DFT results

[rev-vdW-DF2] Si3H8 adsorbed on Si-terminated C54-TiSi2(111) precovered with 5.9 I per nm², 1.36 nm² cell (remark: this method missed its lab check on clean surfaces; it may split as it lands; the layer has a lower arrangement that the search missed): E_ad (negative = bound) = -0.50 eV
[ωB97M-V//r2SCAN+rVV10] OH adsorbed on hydroxylated monoclinic ZrO2(-111), with 2.3 terminal OH, 2.3 bridging OH and 2.3 H2O per nm², molecularly adsorbed at 0.75 per nm² (remark: not checked against measurements): energy of adsorption, negative when adsorption is favorable = -1.04 eV
[rev-vdW-DF2] atomic Cl adsorbed on Al/Co-terminated CoAl(110) precovered with 3.3 CH3CH(CH2)CH3 per nm², 0.91 nm² cell (remark: this method missed its lab check on clean surfaces): E_ad (negative = bound) = -3.94 eV, E_ads − E_ads(clean surface), positive if weaker = -0.13 eV
[r2SCAN+rVV10] CHF3 on an otherwise clean Ta(110) surface, molecularly adsorbed at 0.81 per nm² (remark: this method missed its lab check): energy of adsorption, negative when adsorption is favorable = -0.22 eV
[rev-vdW-DF2//r2SCAN+rVV10] SiH2(NHtBu)2 adsorbed on hydroxylated rutile SnO2(110), with 4.7 terminal OH and 4.7 bridging OH per nm², molecularly adsorbed at 0.58 per nm² (remark: not checked against measurements; depends on the slab's thickness; at best metastable, as a reacted form is lower in r2SCAN+rVV10): energy of adsorption, negative when adsorption is favorable = -0.80 eV
[r2SCAN+rVV10] NF3 on an otherwise clean Al(111) surface, molecularly adsorbed at 0.91 per nm² (remark: this method missed its lab check; at best metastable, as a reacted form is lower in r2SCAN+rVV10): energy of adsorption, negative when adsorption is favorable = -0.15 eV
[rev-vdW-DF2] fluorine adatom on Si-terminated Mo3Si(110) bearing 17.7 preadsorbed fluorine atoms per square nanometre, slab cell with a surface area of 1.35 nm² (remark: this method missed its lab check on clean surfaces; the surface itself rearranges; the layer rearranges into a higher form than its reference, and a lower one may exist): E_ad (negative = bound) = -3.80 eV, E_ads − E_ads(clean surface), positive if weaker = 1.30 eV
[ωB97M-V//r2SCAN+rVV10] W(CO)6 adsorbed on amorphous HfO2 with 6.7 F per nm², coverage 0.84 per nm², intact (remark: not checked against measurements; one small patch, and a learned potential made the glass; the surface is metastable, as it has a lower form): energy of adsorption, negative when adsorption is favorable = -0.98 eV
[ωB97M-V//r2SCAN+rVV10] adsorbed WF6 on a bare monoclinic WO3 (001) surface, molecularly adsorbed at 0.92 per nm² (remark: not checked against measurements): energy of adsorption, negative when adsorption is favorable = -0.64 eV
[RPBE-D3//r2SCAN+rVV10] B2H6 on a suspended single layer of WS2, molecularly adsorbed at 0.72 per nm² (remark: not checked against measurements): energy of adsorption, negative when adsorption is favorable = -0.27 eV
[RPBE-D3//r2SCAN+rVV10] OH adsorbed on hydroxylated α-Al2O3(1-102), with 4.1 terminal OH and 4.1 bridging OH per nm², molecularly adsorbed at 0.82 per nm² (remark: not checked against measurements; a bond of the surface opens): energy of adsorption, negative when adsorption is favorable = -1.82 eV
[RPBE//rev-vdW-DF2] CH3 on CH3-precovered Mo(321) (precoverage 7.2 nm⁻²), slab cell with a surface area of 1.11 nm² (remark: the same calculation in rev-vdW-DF2 missed its lab check on clean surfaces; the search may have missed a lower arrangement of the layer): E_ad (negative = bound) = -1.48 eV, E_ads − E_ads(clean surface), positive if weaker = 0.86 eV